Relaxed structures from a DFT study of Ge on Si's site at the C core of the basal 90° Shockley partial in SiC (P63mc)

They can include metastable forms and reference structures, such as a clean host or a free molecule. Learned potentials proposed many of the starting structures, and made any amorphous part.

The defect in the dipole's cell (C448GeSi447), relaxed in r2SCAN:
896
Lattice="19.5527 -20.1928 -1.5565 17.7566 20.1928 1.5522 0 0 12.3107" pbc="T T T"
C 8.891 -5.505 -0.065
C 17.579 -17.965 -0.013
Si 19.369 -17.342 -0.007
C 19.454 -15.449 -0.009
Si 15.939 -14.795 -0.01
Si 21.243 -14.823 -0.01
C 15.97 -12.905 -0.011
C 21.283 -12.92 -0.012
Si 14.206 -12.275 -0.012
Si 19.512 -12.287 -0.011
Si 24.852 -12.306 -0.019
C 14.205 -10.402 -0.013
C 19.521 -10.395 -0.011
C 24.865 -10.395 -0.014
Si 12.429 -9.792 -0.015
Si 17.742 -9.766 -0.011
Si 23.083 -9.754 -0.012
Si 28.433 -9.758 -0.015
C 12.412 -7.918 -0.02
C 17.721 -7.873 -0.011
C 23.076 -7.843 -0.01
C 28.442 -7.829 -0.009
Si 8.883 -7.355 -0.036
Si 14.172 -7.285 -0.014
Si 19.49 -7.241 -0.01
Si 24.858 -7.197 -0.008
Si 30.235 -7.204 -0.016
C 14.133 -5.409 -0.011
C 19.437 -5.351 -0.009
C 24.83 -5.285 -0.003
C 30.261 -5.287 -0.02
Si 10.648 -4.892 -0.022
Si 5.408 -4.814 -0.022
Si 15.877 -4.75 -0.008
Si 21.202 -4.706 -0.009
Si 32.082 -4.689 -0.011
Si 26.619 -4.617 0.031
C 10.662 -3.062 -0.014
C 5.489 -2.928 -0.02
C 15.779 -2.859 -0.002
C 21.087 -2.811 -0.012
C 32.164 -2.783 -0.016
Si 13.995 -2.258 0
Si 3.79 -2.238 0.011
Si 19.267 -2.198 -0.007
Si 24.642 -2.115 0.012
Si 30.375 -2.107 -0.028
C 13.798 -0.37 0.019
C 19.058 -0.313 -0.004
C 36.011 -0.303 -0.004
C 26.564 -2.683 0.092
C 4.055 -0.345 0.073
Si 5.933 0.244 0.127
Si 12.009 0.224 0.063
Si 27.169 0.537 0.371
Ge 9.396 0.213 1.181
C 8.075 -3.022 1.353
Si 25.079 0.535 1.404
C 8.953 2.171 1.423
C 20.231 -17.98 1.535
Si 22.038 -17.361 1.539
C 22.119 -15.465 1.531
C 16.806 -15.432 1.528
Si 18.584 -14.808 1.528
Si 23.918 -14.849 1.524
C 13.326 -12.883 1.528
C 18.623 -12.912 1.527
C 23.953 -12.937 1.522
Si 16.856 -12.281 1.527
Si 22.178 -12.294 1.526
C 11.549 -10.411 1.526
C 16.86 -10.398 1.526
C 22.191 -10.393 1.527
C 27.539 -10.405 1.523
Si 9.773 -9.808 1.523
Si 15.084 -9.777 1.526
Si 20.408 -9.761 1.528
Si 25.76 -9.752 1.525
C 9.765 -7.944 1.51
C 15.064 -7.895 1.525
C 20.391 -7.861 1.529
C 25.762 -7.83 1.53
Si 11.53 -7.327 1.525
Si 16.825 -7.257 1.528
Si 22.167 -7.225 1.529
Si 27.549 -7.186 1.535
C 6.258 -5.455 1.515
C 11.511 -5.466 1.528
C 16.774 -5.372 1.53
C 22.119 -5.33 1.531
C 27.557 -5.266 1.547
Si 8.031 -4.874 1.453
Si 13.246 -4.792 1.527
Si 18.528 -4.726 1.531
Si 23.892 -4.675 1.533
Si 29.385 -4.655 1.533
C 2.889 -2.871 1.542
C 13.177 -2.905 1.539
C 18.415 -2.833 1.533
C 23.776 -2.781 1.535
C 29.455 -2.758 1.534
Si 6.369 -2.361 1.526
Si 11.408 -2.324 1.523
Si 16.613 -2.218 1.54
Si 21.939 -2.174 1.532
Si 33.118 -2.173 1.528
C 21.693 -0.292 1.53
C 33.36 -0.28 1.501
Si 19.894 0.328 1.539
Si 35.161 0.337 1.525
Si 29.926 0.395 1.525
C 14.382 2.177 1.548
C 19.725 2.22 1.541
Si 5.179 2.799 1.547
Si 10.752 2.773 1.517
Si 16.154 2.821 1.544
Si 21.469 2.865 1.539
Si 31.858 2.894 1.544
C 5.247 4.7 1.537
C 10.691 4.672 1.531
C 16.067 4.712 1.542
C 21.396 4.749 1.544
C 31.921 4.78 1.544
Si 7.054 5.315 1.51
Si 12.471 5.322 1.539
Si 17.838 5.355 1.542
Si 28.426 5.458 1.548
C 7.076 7.236 1.527
C 12.445 7.231 1.54
C 17.798 7.251 1.543
C 23.118 7.282 1.547
C 28.426 7.322 1.542
Si 10.655 7.857 1.538
Si 16.013 7.87 1.543
Si 21.341 7.887 1.544
Si 26.65 7.915 1.548
C 10.658 9.775 1.542
C 16.007 9.765 1.544
C 21.328 9.765 1.542
C 26.644 9.776 1.538
Si 14.23 10.403 1.544
Si 19.558 10.396 1.543
Si 24.867 10.382 1.54
C 24.866 12.25 1.535
C 14.252 12.31 1.547
C 19.572 12.287 1.545
Si 16.041 12.93 1.547
Si 21.347 12.898 1.542
C 16.096 14.824 1.55
C 21.389 14.78 1.543
Si 27.662 -2.092 1.608
C 11.217 -0.444 1.587
C 1.344 -0.317 1.552
C 16.396 -0.332 1.556
Si 3.151 0.303 1.57
Si 14.575 0.283 1.58
C 3.352 2.195 1.553
C 30.083 2.288 1.559
C 24.91 2.386 1.551
Si 26.662 2.991 1.602
C 26.665 4.846 1.573
Si 23.146 5.404 1.551
Si 17.892 15.45 1.55
C 18.005 17.346 1.556
Si 16.256 17.995 1.553
C 28.156 -0.239 1.738
C 6.727 -0.528 1.773
C 8.234 -0.54 2.506
Si 8.802 -2.362 2.907
Si 8.882 -7.34 3.044
C 8.878 -5.479 3.018
Si 10.618 -4.833 3.047
Si 24.683 -2.119 3.044
C 24.41 -0.237 3.001
C 30.82 -0.249 3.015
Si 22.554 0.36 3.048
Si 7.932 2.736 2.982
C 7.95 4.654 3.031
C 17.574 -17.964 3.067
Si 19.366 -17.341 3.071
C 19.452 -15.448 3.068
Si 15.949 -14.782 3.068
Si 21.24 -14.822 3.068
C 15.977 -12.897 3.067
C 21.282 -12.919 3.065
Si 14.208 -12.278 3.068
Si 19.51 -12.287 3.067
Si 24.854 -12.308 3.059
C 14.207 -10.405 3.066
C 19.52 -10.396 3.067
C 24.866 -10.397 3.064
Si 12.432 -9.796 3.064
Si 17.741 -9.767 3.067
Si 23.084 -9.755 3.066
Si 28.433 -9.758 3.065
C 12.419 -7.928 3.058
C 17.72 -7.875 3.067
C 23.076 -7.844 3.068
C 28.442 -7.829 3.074
Si 14.174 -7.286 3.062
Si 19.489 -7.242 3.068
Si 24.859 -7.198 3.068
Si 30.235 -7.204 3.076
C 14.135 -5.409 3.063
C 19.435 -5.352 3.07
C 24.832 -5.288 3.069
C 30.263 -5.288 3.084
Si 5.409 -4.819 3.065
Si 15.876 -4.748 3.069
Si 21.2 -4.708 3.07
Si 32.088 -4.696 3.075
Si 26.622 -4.619 3.076
C 5.495 -2.942 3.074
C 10.573 -2.937 3.053
C 15.774 -2.854 3.076
C 21.081 -2.816 3.07
C 32.183 -2.802 3.079
C 26.572 -2.687 3.079
Si 3.784 -2.248 3.082
Si 13.984 -2.25 3.083
Si 19.265 -2.199 3.073
Si 30.413 -2.111 3.07
C 13.71 -0.367 3.14
C 3.965 -0.349 3.115
C 19.048 -0.315 3.071
C 36 -0.302 3.076
Si 0.503 0.321 3.095
Si 17.249 0.311 3.084
Si 32.563 0.361 3.053
C 6.063 2.134 3.072
C 11.659 2.119 3.084
C 17.07 2.204 3.08
C 22.354 2.247 3.08
C 32.71 2.255 3.077
C 27.526 2.377 3.148
Si 13.452 2.782 3.088
Si 18.825 2.843 3.078
Si 24.07 2.929 3.101
Si 34.485 2.871 3.077
Si 29.277 2.999 3.093
C 13.377 4.682 3.08
C 18.741 4.73 3.08
C 24.03 4.801 3.1
C 29.3 4.851 3.083
Si 9.758 5.285 3.066
Si 15.157 5.335 3.082
Si 20.5 5.374 3.082
Si 25.782 5.445 3.107
Si 31.07 5.436 3.082
C 9.758 7.213 3.075
C 15.122 7.239 3.082
C 20.463 7.262 3.082
C 25.769 7.311 3.091
Si 7.977 7.867 3.071
Si 13.334 7.863 3.082
Si 18.683 7.878 3.081
Si 23.993 7.903 3.085
Si 29.31 7.918 3.082
C 13.332 9.769 3.083
C 18.672 9.765 3.082
C 23.983 9.769 3.079
Si 11.553 10.421 3.082
Si 16.899 10.399 3.083
Si 22.211 10.39 3.081
C 11.569 12.345 3.085
C 16.919 12.298 3.085
C 22.217 12.271 3.08
Si 18.7 12.918 3.084
Si 23.991 12.868 3.073
Si 13.367 12.952 3.084
C 18.754 14.808 3.087
C 13.412 14.852 3.086
Si 20.539 15.427 3.085
Si 15.222 15.468 3.088
C 15.329 17.366 3.089
Si 18.911 17.979 3.096
Si 5.754 0.242 3.156
Si 11.833 0.218 3.184
Si 27.876 0.565 3.444
Si 8.326 0.218 4.303
C 8.055 -3.011 4.497
Si 29.97 0.54 4.473
C 8.79 2.085 4.505
C 20.229 -17.978 4.609
Si 22.035 -17.358 4.613
C 22.118 -15.463 4.605
C 16.804 -15.434 4.607
Si 18.583 -14.809 4.608
Si 23.917 -14.847 4.599
C 13.322 -12.89 4.607
C 18.623 -12.913 4.606
C 23.952 -12.936 4.598
Si 16.856 -12.281 4.607
Si 22.177 -12.294 4.603
C 11.55 -10.411 4.603
C 16.86 -10.398 4.606
C 22.191 -10.393 4.605
C 27.539 -10.407 4.6
Si 9.773 -9.809 4.598
Si 15.084 -9.775 4.605
Si 20.409 -9.76 4.606
Si 25.76 -9.752 4.603
C 9.766 -7.945 4.582
C 15.063 -7.892 4.603
C 20.393 -7.86 4.606
C 25.761 -7.828 4.608
Si 11.529 -7.324 4.588
Si 16.824 -7.257 4.606
Si 22.17 -7.222 4.607
Si 27.544 -7.177 4.613
C 6.257 -5.464 4.597
C 11.508 -5.459 4.58
C 16.773 -5.372 4.608
C 22.126 -5.325 4.608
C 27.535 -5.242 4.626
Si 8.02 -4.871 4.556
Si 13.249 -4.799 4.601
Si 18.527 -4.726 4.609
Si 23.904 -4.668 4.606
Si 29.339 -4.604 4.61
C 2.89 -2.866 4.622
C 13.182 -2.919 4.61
C 18.413 -2.834 4.612
C 23.81 -2.765 4.598
C 29.338 -2.63 4.606
Si 11.415 -2.365 4.622
Si 6.374 -2.3 4.611
Si 16.614 -2.217 4.615
Si 21.951 -2.172 4.602
Si 33.128 -2.174 4.61
C 1.356 -0.317 4.644
C 16.41 -0.331 4.623
C 21.694 -0.293 4.579
C 33.361 -0.282 4.608
Si 14.601 0.286 4.639
Si 19.893 0.328 4.6
Si 35.159 0.337 4.618
Si 25.119 0.387 4.599
C 3.365 2.19 4.638
C 14.398 2.18 4.621
C 19.72 2.22 4.615
C 24.958 2.285 4.632
C 30.141 2.391 4.622
Si 10.681 2.684 4.598
Si 5.198 2.785 4.632
Si 16.161 2.825 4.619
Si 21.462 2.865 4.616
Si 31.891 2.937 4.618
C 10.653 4.621 4.61
C 5.254 4.691 4.618
C 16.072 4.714 4.619
C 21.393 4.751 4.62
C 26.662 4.833 4.649
C 31.94 4.809 4.619
Si 7.061 5.302 4.591
Si 12.452 5.296 4.616
Si 17.84 5.357 4.619
Si 23.14 5.416 4.627
Si 28.425 5.447 4.631
C 7.079 7.228 4.606
C 12.435 7.217 4.618
C 17.799 7.252 4.62
C 23.114 7.29 4.624
C 28.426 7.315 4.623
Si 10.652 7.857 4.615
Si 16.014 7.871 4.62
Si 21.339 7.89 4.621
Si 26.651 7.914 4.626
C 10.658 9.775 4.619
C 16.007 9.766 4.621
C 21.327 9.767 4.62
C 26.643 9.774 4.615
Si 14.23 10.406 4.621
Si 19.557 10.396 4.621
Si 24.868 10.384 4.617
C 14.251 12.312 4.623
C 19.571 12.286 4.622
C 24.867 12.254 4.611
Si 16.041 12.931 4.624
Si 21.346 12.897 4.62
C 16.096 14.825 4.626
C 21.388 14.778 4.622
Si 17.892 15.451 4.627
C 18.004 17.349 4.633
Si 16.253 17.995 4.631
Si 27.38 -2.063 4.674
C 6.583 -0.403 4.698
Si 3.174 0.299 4.671
Si 26.668 2.973 4.676
C 11.026 -0.534 4.83
C 26.894 -0.232 4.799
C 9.481 -0.554 5.509
Si 8.974 -2.387 5.968
C 17.578 -17.965 6.143
Si 19.369 -17.342 6.148
C 19.454 -15.448 6.146
Si 15.939 -14.795 6.145
Si 21.242 -14.823 6.146
C 15.97 -12.905 6.144
C 21.283 -12.92 6.143
Si 14.205 -12.275 6.144
Si 19.512 -12.287 6.144
Si 24.852 -12.308 6.137
C 14.204 -10.402 6.142
C 19.521 -10.395 6.144
C 24.865 -10.396 6.142
Si 12.429 -9.791 6.141
Si 17.742 -9.766 6.144
Si 23.084 -9.754 6.144
Si 28.433 -9.758 6.14
C 12.412 -7.917 6.135
C 17.721 -7.873 6.144
C 23.076 -7.844 6.146
C 28.442 -7.829 6.147
Si 8.883 -7.355 6.12
Si 14.172 -7.284 6.142
Si 19.49 -7.241 6.145
Si 24.858 -7.197 6.147
Si 30.235 -7.204 6.139
C 8.89 -5.506 6.091
C 14.131 -5.407 6.144
C 19.437 -5.351 6.147
C 30.261 -5.287 6.135
Si 10.645 -4.888 6.134
Si 5.408 -4.814 6.134
Si 15.875 -4.749 6.147
Si 21.202 -4.706 6.146
Si 32.082 -4.689 6.144
C 10.653 -3.056 6.143
C 5.488 -2.928 6.138
C 21.087 -2.811 6.143
C 32.164 -2.783 6.14
Si 19.268 -2.198 6.148
Si 30.375 -2.107 6.127
C 24.234 -0.261 6.103
C 30.642 -0.216 6.08
Si 22.49 0.351 6.128
Si 32.496 0.371 6.125
C 11.688 2.121 6.14
Si 7.95 2.726 6.094
C 7.956 4.648 6.127
Si 9.758 5.284 6.145
Si 7.977 7.866 6.148
C 24.83 -5.285 6.152
Si 26.619 -4.617 6.186
C 15.775 -2.858 6.154
C 26.564 -2.683 6.247
Si 13.989 -2.255 6.155
Si 3.788 -2.239 6.168
Si 24.642 -2.115 6.167
C 13.786 -0.367 6.18
C 4.049 -0.345 6.23
C 19.058 -0.312 6.151
C 36.01 -0.303 6.151
Si 11.991 0.228 6.222
Si 0.497 0.323 6.17
Si 17.244 0.311 6.164
C 6.096 2.142 6.187
C 17.068 2.204 6.161
C 22.345 2.246 6.151
C 32.698 2.257 6.156
C 27.514 2.354 6.227
Si 13.465 2.794 6.152
Si 18.825 2.841 6.158
Si 24.065 2.934 6.154
Si 29.268 2.947 6.176
Si 34.481 2.868 6.159
C 13.381 4.688 6.155
C 18.741 4.729 6.159
C 24.027 4.803 6.159
C 29.293 4.82 6.169
Si 15.16 5.338 6.156
Si 20.5 5.373 6.16
Si 25.782 5.442 6.181
Si 31.063 5.425 6.16
C 9.758 7.212 6.152
C 15.123 7.24 6.158
C 20.463 7.262 6.16
C 25.769 7.309 6.167
Si 13.334 7.86 6.156
Si 18.683 7.878 6.16
Si 23.993 7.903 6.163
Si 29.31 7.919 6.159
C 13.334 9.766 6.158
C 18.672 9.765 6.16
C 23.983 9.769 6.157
Si 11.556 10.416 6.159
Si 16.898 10.399 6.16
Si 22.211 10.389 6.158
C 11.575 12.333 6.163
C 16.918 12.298 6.162
C 22.217 12.269 6.158
Si 13.369 12.949 6.164
Si 18.7 12.918 6.162
Si 23.991 12.864 6.153
C 13.418 14.848 6.168
C 18.753 14.809 6.165
Si 20.539 15.43 6.164
Si 15.225 15.466 6.167
C 15.335 17.364 6.17
Si 18.912 17.98 6.176
Si 5.923 0.244 6.284
Si 27.17 0.537 6.526
Si 9.406 0.205 7.352
C 8.071 -3.028 7.515
Si 8.03 -4.878 7.611
Si 25.079 0.535 7.559
C 8.967 2.097 7.569
C 20.23 -17.979 7.69
Si 22.038 -17.361 7.694
C 22.118 -15.465 7.686
C 16.806 -15.432 7.683
Si 18.584 -14.808 7.684
Si 23.918 -14.849 7.678
C 13.326 -12.883 7.683
C 18.623 -12.912 7.683
C 23.953 -12.937 7.677
Si 16.856 -12.281 7.682
Si 22.178 -12.294 7.681
C 11.549 -10.412 7.681
C 16.86 -10.398 7.682
C 22.191 -10.393 7.683
C 27.54 -10.406 7.678
Si 9.773 -9.809 7.678
Si 15.084 -9.777 7.681
Si 20.408 -9.761 7.683
Si 25.76 -9.752 7.681
C 9.765 -7.945 7.665
C 15.064 -7.894 7.679
C 20.392 -7.861 7.684
C 25.762 -7.83 7.685
Si 11.53 -7.326 7.679
Si 16.825 -7.257 7.683
Si 22.167 -7.225 7.685
Si 27.549 -7.186 7.69
C 6.257 -5.457 7.671
C 11.51 -5.465 7.682
C 16.774 -5.372 7.685
C 22.119 -5.33 7.686
C 27.557 -5.266 7.702
Si 13.243 -4.788 7.683
Si 18.528 -4.726 7.686
Si 23.892 -4.675 7.689
Si 29.385 -4.655 7.688
C 2.888 -2.871 7.698
C 13.169 -2.897 7.694
C 18.414 -2.833 7.688
C 23.776 -2.781 7.691
C 29.455 -2.758 7.689
Si 6.371 -2.359 7.681
Si 11.397 -2.312 7.678
Si 16.613 -2.217 7.694
Si 21.939 -2.174 7.687
Si 33.117 -2.173 7.683
C 11.156 -0.422 7.744
C 1.343 -0.317 7.709
C 16.395 -0.331 7.71
C 21.694 -0.292 7.685
C 33.36 -0.28 7.657
Si 3.15 0.303 7.727
Si 14.574 0.284 7.734
Si 19.895 0.328 7.694
Si 35.161 0.337 7.681
Si 29.926 0.395 7.68
C 3.352 2.195 7.709
C 14.382 2.178 7.703
C 19.725 2.221 7.696
C 30.083 2.288 7.714
C 24.91 2.386 7.706
Si 5.18 2.798 7.703
Si 10.753 2.758 7.67
Si 16.154 2.822 7.699
Si 21.469 2.865 7.694
Si 31.858 2.894 7.7
C 5.247 4.699 7.693
C 10.687 4.661 7.686
C 16.067 4.712 7.697
C 21.396 4.749 7.7
C 26.665 4.846 7.729
C 31.921 4.78 7.699
Si 7.055 5.311 7.665
Si 12.469 5.316 7.694
Si 17.838 5.355 7.697
Si 23.146 5.404 7.706
Si 28.426 5.458 7.703
C 7.077 7.233 7.683
C 12.443 7.227 7.696
C 17.798 7.251 7.698
C 23.118 7.282 7.702
C 28.426 7.322 7.698
Si 10.654 7.856 7.693
Si 16.013 7.87 7.698
Si 21.341 7.887 7.699
Si 26.65 7.915 7.703
C 10.658 9.774 7.697
C 16.007 9.765 7.699
C 21.328 9.765 7.698
C 26.644 9.776 7.693
Si 14.229 10.403 7.699
Si 19.558 10.396 7.699
Si 24.867 10.382 7.695
C 24.866 12.249 7.69
C 14.252 12.309 7.702
C 19.572 12.286 7.7
Si 16.041 12.93 7.702
Si 21.347 12.898 7.697
C 16.096 14.824 7.705
C 21.389 14.78 7.699
Si 17.892 15.45 7.705
C 18.004 17.346 7.712
Si 16.256 17.995 7.709
Si 27.662 -2.092 7.763
Si 26.662 2.991 7.757
C 6.739 -0.523 7.912
C 28.156 -0.239 7.893
C 8.268 -0.525 8.614
Si 8.807 -2.358 9.058
Si 7.941 2.722 9.129
C 17.574 -17.964 9.222
Si 19.366 -17.34 9.226
C 19.452 -15.447 9.223
Si 15.949 -14.782 9.223
Si 21.24 -14.821 9.223
C 15.977 -12.897 9.223
C 21.282 -12.919 9.221
Si 14.208 -12.278 9.223
Si 19.51 -12.287 9.222
Si 24.854 -12.308 9.214
C 14.207 -10.405 9.221
C 19.52 -10.395 9.222
C 24.866 -10.396 9.219
Si 12.432 -9.796 9.219
Si 17.741 -9.767 9.222
Si 23.084 -9.755 9.221
Si 28.433 -9.758 9.22
C 12.419 -7.928 9.213
C 17.72 -7.875 9.222
C 23.076 -7.844 9.223
C 28.442 -7.829 9.23
Si 8.883 -7.343 9.199
Si 14.174 -7.286 9.216
Si 19.489 -7.242 9.223
Si 24.859 -7.198 9.224
Si 30.235 -7.204 9.231
C 8.879 -5.483 9.172
C 14.135 -5.409 9.216
C 19.436 -5.352 9.225
C 24.832 -5.288 9.224
C 30.263 -5.288 9.24
Si 5.409 -4.819 9.22
Si 10.618 -4.833 9.202
Si 15.876 -4.748 9.224
Si 21.2 -4.708 9.225
Si 32.088 -4.696 9.23
Si 26.622 -4.619 9.231
C 5.495 -2.941 9.228
C 10.576 -2.938 9.209
C 15.774 -2.854 9.23
C 21.081 -2.816 9.225
C 32.183 -2.801 9.235
C 26.572 -2.687 9.234
Si 3.784 -2.248 9.237
Si 13.984 -2.25 9.236
Si 19.265 -2.199 9.227
Si 24.683 -2.119 9.199
Si 30.413 -2.111 9.226
C 19.048 -0.315 9.226
C 36 -0.302 9.232
C 24.41 -0.237 9.156
C 30.82 -0.248 9.171
Si 17.25 0.311 9.238
Si 22.554 0.36 9.204
Si 32.563 0.361 9.208
C 6.067 2.131 9.225
C 11.663 2.119 9.241
C 17.07 2.204 9.236
C 22.354 2.247 9.236
C 32.71 2.255 9.233
Si 13.453 2.782 9.243
Si 18.825 2.843 9.233
Si 34.485 2.871 9.233
Si 29.277 2.999 9.249
C 7.953 4.645 9.182
C 13.377 4.681 9.235
C 18.741 4.73 9.235
C 29.3 4.851 9.238
Si 9.758 5.281 9.22
Si 15.157 5.335 9.237
Si 20.5 5.374 9.237
Si 31.07 5.436 9.237
C 9.758 7.21 9.23
C 15.122 7.239 9.237
C 20.463 7.262 9.237
C 25.769 7.311 9.246
Si 7.978 7.867 9.225
Si 13.333 7.861 9.237
Si 18.683 7.878 9.237
Si 23.993 7.903 9.241
Si 29.31 7.918 9.237
C 13.332 9.768 9.238
C 18.672 9.765 9.237
C 23.983 9.769 9.235
Si 11.553 10.421 9.237
Si 16.899 10.399 9.238
Si 22.211 10.39 9.236
C 11.569 12.345 9.241
C 16.919 12.297 9.24
C 22.217 12.27 9.236
Si 18.7 12.918 9.24
Si 23.99 12.867 9.229
Si 13.367 12.952 9.24
C 18.753 14.808 9.243
C 13.412 14.852 9.241
Si 20.539 15.427 9.241
Si 15.222 15.467 9.243
C 15.328 17.366 9.245
C 13.706 -0.367 9.29
C 3.972 -0.35 9.269
Si 5.765 0.239 9.305
Si 11.83 0.217 9.336
Si 0.503 0.322 9.251
C 27.526 2.377 9.304
Si 24.07 2.929 9.256
C 24.03 4.801 9.256
Si 25.782 5.445 9.262
Si 18.911 17.979 9.252
Si 27.876 0.564 9.599
Si 8.339 0.215 10.428
C 8.054 -3.018 10.643
Si 29.97 0.54 10.628
C 9.766 -7.947 10.738
Si 11.529 -7.325 10.743
C 11.51 -5.461 10.734
Si 8.02 -4.875 10.707
C 21.694 -0.293 10.734
C 8.794 2.084 10.663
Si 7.061 5.303 10.742
C 20.23 -17.978 10.764
Si 22.036 -17.358 10.768
C 22.118 -15.463 10.76
C 16.804 -15.434 10.762
Si 18.583 -14.809 10.763
Si 23.918 -14.847 10.753
C 13.322 -12.89 10.762
C 18.623 -12.913 10.762
C 23.953 -12.936 10.753
Si 16.856 -12.281 10.762
Si 22.178 -12.294 10.758
C 11.55 -10.411 10.758
C 16.86 -10.398 10.762
C 22.191 -10.393 10.76
C 27.539 -10.406 10.755
Si 9.773 -9.81 10.753
Si 15.084 -9.776 10.76
Si 20.409 -9.76 10.761
Si 25.76 -9.751 10.759
C 15.063 -7.892 10.758
C 20.393 -7.86 10.762
C 25.761 -7.828 10.763
Si 16.824 -7.257 10.761
Si 22.17 -7.222 10.762
Si 27.544 -7.177 10.769
C 6.256 -5.466 10.752
C 16.773 -5.372 10.762
C 22.126 -5.324 10.763
C 27.535 -5.242 10.781
Si 13.252 -4.803 10.756
Si 18.527 -4.727 10.764
Si 23.904 -4.668 10.762
Si 29.339 -4.604 10.765
C 2.891 -2.865 10.778
C 13.191 -2.924 10.764
C 18.414 -2.834 10.766
C 23.81 -2.765 10.754
C 29.338 -2.63 10.761
Si 11.427 -2.372 10.775
Si 6.378 -2.302 10.764
Si 16.615 -2.218 10.769
Si 21.951 -2.172 10.757
Si 33.128 -2.174 10.765
Si 27.38 -2.063 10.829
C 6.6 -0.405 10.848
C 1.359 -0.317 10.798
C 16.411 -0.332 10.775
C 33.361 -0.282 10.763
Si 3.179 0.298 10.825
Si 14.603 0.285 10.79
Si 19.893 0.328 10.756
Si 35.159 0.337 10.774
Si 25.119 0.387 10.755
C 3.366 2.19 10.792
C 14.398 2.18 10.777
C 19.72 2.22 10.771
C 24.958 2.285 10.788
C 30.141 2.391 10.777
Si 10.683 2.684 10.755
Si 5.2 2.784 10.785
Si 16.161 2.824 10.775
Si 21.462 2.865 10.772
Si 31.891 2.937 10.774
Si 26.668 2.973 10.831
C 10.654 4.62 10.766
C 5.254 4.69 10.772
C 16.072 4.714 10.774
C 21.393 4.751 10.776
C 26.662 4.833 10.804
C 31.94 4.809 10.775
Si 12.452 5.296 10.771
Si 17.84 5.356 10.775
Si 23.14 5.416 10.782
Si 28.426 5.447 10.787
C 7.079 7.228 10.759
C 12.435 7.217 10.773
C 17.799 7.251 10.775
C 23.114 7.29 10.779
C 28.426 7.315 10.778
Si 10.652 7.857 10.77
Si 16.014 7.871 10.775
Si 21.339 7.89 10.777
Si 26.651 7.913 10.781
C 10.658 9.775 10.774
C 16.007 9.766 10.776
C 21.327 9.767 10.775
C 26.643 9.773 10.771
Si 14.23 10.405 10.776
Si 19.557 10.396 10.776
Si 24.868 10.383 10.772
C 14.251 12.312 10.778
C 19.571 12.286 10.778
C 24.867 12.253 10.767
Si 16.041 12.931 10.779
Si 21.346 12.897 10.776
C 16.096 14.825 10.781
C 21.388 14.778 10.777
Si 17.892 15.451 10.782
C 18.003 17.349 10.789
Si 16.253 17.995 10.786
C 11.042 -0.542 10.977
C 26.894 -0.232 10.954
C 9.511 -0.594 11.58
Si 8.983 -2.398 12.105
C 30.642 -0.216 12.235
Si 7.943 2.743 12.243
C 24.233 -0.261 12.259
Si 0.499 0.323 12.324
Si 17.244 0.31 12.319
Si 22.49 0.351 12.284
Si 32.496 0.371 12.281
C 6.096 2.143 12.341
C 11.686 2.119 12.299
C 17.068 2.203 12.316
C 22.345 2.246 12.306
C 32.698 2.257 12.311
Si 13.464 2.794 12.308
Si 18.825 2.841 12.313
Si 24.065 2.934 12.31
Si 29.268 2.947 12.331
Si 34.481 2.868 12.315
C 7.953 4.66 12.278
C 13.382 4.689 12.31
C 18.74 4.729 12.314
C 24.027 4.803 12.314
C 29.293 4.82 12.324
Si 9.759 5.289 12.299
Si 15.16 5.338 12.311
Si 20.5 5.372 12.315
Si 25.782 5.442 12.336
Si 31.063 5.425 12.315
C 9.758 7.215 12.307
C 15.124 7.24 12.313
C 20.463 7.262 12.316
C 25.769 7.309 12.322
Si 7.977 7.867 12.302
Si 13.335 7.861 12.311
Si 18.683 7.878 12.315
Si 23.993 7.903 12.318
Si 29.31 7.919 12.315
C 13.334 9.767 12.313
C 18.672 9.765 12.315
C 23.983 9.769 12.312
Si 11.556 10.416 12.314
Si 16.898 10.399 12.316
Si 22.211 10.389 12.314
C 11.575 12.333 12.318
C 16.918 12.298 12.318
C 22.216 12.268 12.313
Si 13.37 12.949 12.32
Si 18.7 12.918 12.317
Si 23.99 12.863 12.308
C 13.418 14.848 12.323
C 18.753 14.809 12.32
Si 20.539 15.43 12.319
Si 15.225 15.466 12.322
C 15.335 17.364 12.326
Si 18.913 17.98 12.331
C 27.514 2.354 12.383
